First-principles data

InGa₂AlO₆ (C2/c, No. 15); LDA (VWN); conduction-band effective mass 0.26 m_e
Ba₂UMnS₆ (Fm3̄m, No. 225); HSE06 hybrid DFT; conduction-band effective mass 1.17 m_e
W₂Mo₃S₉Se (Cm, No. 8); HISS+SOC; conduction-band effective mass 0.49 m_e
Ti₂GeO₆ (C222, No. 21); revTPSS (remark: doubtful); conduction-band effective mass 1.64 m_e
Be₂Ge₂PSbAs₂ (C2, No. 5); DFT-LDA (remark: doubtful: the gap is so narrow that the bands may be inverted); conduction-band effective mass 0.29 m_e
MgLa₂SiO₆ (I4/m, No. 87); r2SCAN meta-GGA; conduction-band effective mass 0.59 m_e
Mn₃PtS₈ (R3̄m, No. 166), freestanding sheet, 1-layer; r²SCAN+rVV10 (remark: doubtful); conduction-band effective mass 0.59 m_e
Ga₂GeSe (I4̄2d, No. 122); vdW-DF-cx; conduction-band effective mass 0.02 m_e
Al₃In₅O₁₂ (Imm2, No. 44); r2SCAN meta-GGA; conduction-band effective mass 0.25 m_e
Sr₅PbTe₆ (P3̄1m, No. 162); r2SCAN meta-GGA; conduction-band effective mass 0.81 m_e
Mg₃La₃Cu₃As₅P (P31m, No. 157); DFT (PBEsol); conduction-band effective mass 0.44 m_e
BaPbZr₂O₆ (R3, No. 146); TM; conduction-band effective mass 1.29 m_e
TlHClBr (Cm, No. 8); HSE06 hybrid DFT; conduction-band effective mass 0.61 m_e
WTe₃O₁₂ (R3̄, No. 148); r2SCAN meta-GGA; conduction-band effective mass 0.53 m_e
Rb₂KNaPb₄Sb₄ (Cm, No. 8); r2SCAN meta-GGA (remark: doubtful); conduction-band effective mass 0.24 m_e
RhAsP (P2₁, No. 4); HSE12 (remark: doubtful); conduction-band effective mass 0.71 m_e